## t-O$_{2}$Zr(100) surface, 3.6 Å film
PBE0@PBE results
ionization energy: 7.66 eV

## L11 AgSbTe$_{2}$(11-20) surface, 8.6 Å film
PBEsol results
nearest-neighbor distance averaged over all atoms: 2.822 Å
geometric slab thickness excluding atomic radii: 6.456 Å
shortest interatomic distance: 2.792 Å

## In2TeSe, sheet
PBE+D3(BJ) results
remark: doubtful: it includes the strain energy of another functional's geometry
alloy formation energy referenced to the corresponding InSe and InTe sheets: 1.981 meV per atom

## CoNiCu (space group Imm2)
PET-OMat-S (machine-learned potential) results
formation enthalpy: 0.09 eV/atom